Simulation summary

Q: What does LDA give for the Ca-Zn compound CaZn (space group P4/mmm) (remark: doubtful: it includes the strain energy of another functional's geometry)?
A: The energy per atom referenced to the Cmcm structure is 4.04 meV atom⁻¹.

Task: estimate the HSE06 result for rock-salt VC (space group Fm-3m) (remark: doubtful: it includes the strain energy of another functional's geometry).
Answer: energy per atom referenced to the Cmcm structure -502.1 meV atom⁻¹

Task: estimate the OFR2 result for LaZn2In (space group Fm-3m) (remark: doubtful: it includes the strain energy of another functional's geometry).
Answer: energy per atom referenced to the Cmcm structure 92.80 meV atom⁻¹

Q: What does HSE06 give for the Ba-Ir-Ga compound BaIrGa2 (space group P63/mmc) (remark: doubtful: it includes the strain energy of another functional's geometry)?
A: The energy per atom referenced to the Cmcm structure is 15.56 meV atom⁻¹.